r2SCAN+rVV10 run on CuNi4Se5 [R3m] finished: net magnetic moment = 0.02 μB per atom
r2SCAN run on Sr9LaNi5O20 [Imm2] (remark: the magnetic order is undecided) finished: net magnetic moment = 0.05 μB per atom